First-principles data

Formula	Case	Theory	Remark	Result
Si–Ge bond oxidation by peracetic acid in water (SiH₂(OH)–Ge(GeH₃)₃ cluster model of SiGe)	microsolvated by 3 additional H2O, c(etchant) = 1 mol/L, oxidation in multiple steps	PBE0-D3(BJ)/SMD//B3LYP-D4	this method missed its lab check	Gibbs free energy of association of the separated reactants into the reactant complex at 25 °C 14.6 kJ mol⁻¹; relative free energy ΔG of the adduct IM1 at 25 °C (separated reactants taken as zero) 63.1 kJ mol⁻¹; Gibbs energy ΔG of the 2nd intermediate (addition complex) relative to the infinitely separated reactants at 25 °C 35.8 kJ mol⁻¹; Gibbs energy of the third transition state relative to the separated reactants (Si-O forms, Ge-O forms, Si-Ge breaks and O-O breaks, 25 °C) 62.9 kJ/mol; product-complex free energy at 25 °C, referenced to the free reactants -412.8 kJ mol⁻¹
a-Si₃N₄ with an areal density of 4.3 per nm² for NH₂ and 4.3 per nm² for NH	reaction N-H* + GeH4 → N-GeH3* + H2, supercell area 1.16 nm², p_gas = 10 Pa	transition-state theory on HSE06-D3(BJ)//r²SCAN+rVV10	not checked against measurements; its edge-sharing tetrahedra may be unusually reactive; one patch of a glass that a learned potential made; the slab has a lower form	log10 k_des (k_des in s⁻¹) for the gaseous product at 250 °C 12.7